First-principles data

Zr₂RuIn (P4/mmm) by mBEEF (remark: doubtful) => Fermi-surface average of vF 2.887 10⁵ m/s
PtZn₂ (P3̄m1) by vdW-DF3-opt1 (remark: doubtful) => Fermi-surface average of vF 7.891 10⁵ m/s
YIr (P6₃/mmc) by PBEsol+U => Fermi-surface average of vF 3.582 10⁵ m/s
In₂SbS (P4/mmm) by PBEsol (remark: doubtful) => Fermi-surface average of vF 9.446 10⁵ m/s
TaZr2 (I4/mmm) by r2SCAN+SOC (remark: doubtful) => Fermi-surface average of vF 2.536 10⁵ m/s
YNiRh (P-6m2) by PBEsol => Fermi-surface average of vF 1.611 10⁵ m/s, Hill-averaged shear modulus GH 45.68 GPa, Hill-averaged Young's modulus 122.2 GPa, stiffness matrix element C11 236.0 GPa, stiffness matrix element C12 149.1 GPa, stiffness matrix element C13 76.88 GPa
SrPtBi₂ (Cmmm) by r2SCAN (remark: doubtful) => Fermi-surface average of vF 5.073 10⁵ m/s
LaAl₂Sb (P4/mmm) by r2SCAN+SOC (remark: doubtful) => Fermi-surface average of vF 6.376 10⁵ m/s
TiRuNiZn (Pmmm), at the lattice parameters of ScRuNiZn by LDA => Fermi-surface average of vF 3.395 10⁵ m/s, largest on-site spin moment 0.000 μB
Sc₂RhPd (P4/mmm) by HSE06 => Fermi-surface average of vF 6.573 10⁵ m/s
La₂CuSi (Pmmm) by WC (remark: doubtful) => Fermi-surface average of vF 3.231 10⁵ m/s
CsErTe₂ (R3̄m) by PBEsol (remark: not the ground state) => Fermi-surface average of vF 0.534 10⁵ m/s, DOS spin polarization near EF -86.30 %, largest on-site spin moment 2.657 μB
SrSn₂Bi (P4/mmm) by r2SCAN (remark: doubtful) => Fermi-surface average of vF 6.716 10⁵ m/s
VPt₃ (Pm3̄m), +2% [111] uniaxial strain by vdW-DF-cx (remark: doubtful) => Fermi-surface average of vF 2.446 10⁵ m/s
AuInSb2 (P4mm) by HSE06 (remark: doubtful) => Fermi-surface average of vF 10.28 10⁵ m/s
AuSnBi (F-43m) by PBEsol => Fermi-surface average of vF 7.636 10⁵ m/s
ordered Ba₀.₅Ca₀.₅ (P3̄m1) by PBEsol (remark: doubtful) => Fermi-surface average of vF 2.346 10⁵ m/s
Pd₂InSn (P4/mmm) by vdW-DF-cx (remark: doubtful) => Fermi-surface average of vF 8.053 10⁵ m/s
ZrPdGa (P-6m2) by WC => Fermi-surface average of vF 4.587 10⁵ m/s
Mn₂AlGe (I4mm), +1% [110] uniaxial strain by r2SCAN => Fermi-surface average of vF 2.063 10⁵ m/s, strain-induced change in total energy 1.047 meV/atom, uniaxial stress (tension positive) 2.576 GPa
Ni₂CuGa (P4/mmm) by r2SCAN+rVV10 (remark: doubtful) => Fermi-surface average of vF 3.853 10⁵ m/s
BaCuGe₂ (R3̄m), at the lattice parameters of BaPdGe₂ by PBEsol => Fermi-surface average of vF 5.625 10⁵ m/s, direction-averaged Drude plasma frequency 4.297 eV, basal-plane Drude plasma energy ħω_p 4.707 eV, unscreened plasma frequency along c 3.329 eV, directionally averaged resistivity–mean free path product 15.74 10⁻¹⁶ Ω m², in-plane ρ0 × λ (⊥ c) 13.43 10⁻¹⁶ Ω m²
HfIrRh₂ (P4/mmm) by PBEsol => Fermi-surface average of vF 4.532 10⁵ m/s, Hill-averaged shear modulus GH 145.5 GPa, Hill-averaged Young's modulus 369.2 GPa, stiffness matrix element C11 393.8 GPa, stiffness matrix element C12 213.5 GPa, stiffness matrix element C13 194.3 GPa
SrLa₂Au (P4mm) by HSE03 (remark: doubtful) => Fermi-surface average of vF 2.407 10⁵ m/s
BaTeSe2 (P4mm) by HSE03 => Fermi-surface average of vF 4.371 10⁵ m/s
TiBiS₂ (P6̄m2), applied [112̄0]–[0001] shear of +1.8% by PBEsol (remark: doubtful) => Fermi-surface average of vF 4.355 10⁵ m/s
MoAu (P21/m) by optB88-vdW => Fermi-surface average of vF 6.015 10⁵ m/s
Y₂InP (R3̄m) by AM05 => Fermi-surface average of vF 4.760 10⁵ m/s
In₂PtAg (P4/mmm) by HSE06 (remark: doubtful) => Fermi-surface average of vF 11.39 10⁵ m/s
Rh (P63/mmc), -2% biaxial strain in the (0001) plane by vdW-DF2 (remark: doubtful) => Fermi-surface average of vF 3.683 10⁵ m/s
Mg₂AuRh (P4/mmm) by LDA (remark: doubtful) => Fermi-surface average of vF 6.244 10⁵ m/s
NiSn₂ (Fm3̄m) by PBEsol (remark: doubtful) => Fermi-surface average of vF 8.665 10⁵ m/s